Simulation summary

## orthorhombic LaInO3
r2SCAN0 results
calculated energy band gap: 5.62 eV

## B20 RuGe (space group #198)
DFT-r2SCAN results
atomic volume: 14.3 A^3/atom

## MgFe2O4 (space group #74)
AM05 results
magnetic moment per atom: 0.03 Bohr magnetons per atom
experiment: MgFe2O4 (spinel, Fd-3m): saturation moment per atom = 0.157 μB (extrapolated to 0 K)

## alpha-Cr
PBE0 results
remark: in its own antiferromagnetic order
magnetic moment per atom: 0.00 Bohr magnetons per atom